Simulation summary

compound	symmetry	system	theory	remark	result
fluorinated α-Al2O3 (0001) surface with an F coverage of 15.3 nm⁻²	-	reaction Al(acnac)* + F* + Hacnac(g) → Al(acnac)2* + HF(g) (acnac = 4-iminopent-2-en-2-olate) at a top Al atom (originally bonded to 3 O and 3 F), surface unit cell of 1.37 nm²	HSE06-D3(BJ)//r²SCAN+rVV10	not checked against measurements; a state may be metastable; crowded by its periodic images	energy of reaction for ligand uptake -0.19 eV
LuSi in the amorphous state	-	rapidly cooled from the liquid state	LDA on PBEsol geometries	a learned potential made the glass	D(EF) 0.54 states/(eV atom); energy above the Cmcm crystal 0.275 eV/atom
a-Ta2O5 with an OH site density of 4.7 sites/nm²	-	reaction [C4H9O3P]H* + HfCl4 → [C4H9O3P]HfCl3* + HCl at a full inhibitor layer of butylphosphonic acid (bound by BuPO3H2 + OH* → PC4H10O3* + H2O; 4.7 per nm²), less one molecule per cell,, surface cell area 1.27 nm², p = 10 Pa	transition-state theory on rev-vdW-DF2//r²SCAN+rVV10	not checked against measurements; from a constrained structure, not a true saddle; one patch of a glass that a learned potential made; the products lie above the transition state; the reference layer relaxed to a lower form; the slab has a lower form; with estimated vibrations	kB T² d ln k/dT for the reaction from the adsorbed state at 250 °C 0.49 eV; log10 of the surface reaction rate constant relative to the adsorbed state, k in s⁻¹, T = 250 °C 8.3; log10 of the reaction probability at 250 °C 0.0
zinc blende InP	F-43m	B in an interstitial position, [defect] = 1×10²⁰ cm⁻³, q = +1, ignoring scattering from mobile carriers	PBEsol (partly with r²SCAN force constants) + T-matrix and Boltzmann transport	the same calculation in r2SCAN missed its lab check on dopants that give free carriers; the defect's scattering is probably a little low	avg. phonon-defect relaxation rate 1/τ_def (f = 0.5 THz) 0.070 ns⁻¹; avg. phonon-defect relaxation rate 1/τ_def (f = 1 THz) 4.0 ns⁻¹; avg. phonon-defect relaxation rate 1/τ_def (f = 1.5 THz) 64 ns⁻¹; avg. phonon-defect relaxation rate 1/τ_def (f = 2 THz) 49 ns⁻¹; avg. phonon-defect relaxation rate 1/τ_def (f = 3 THz) 69 ns⁻¹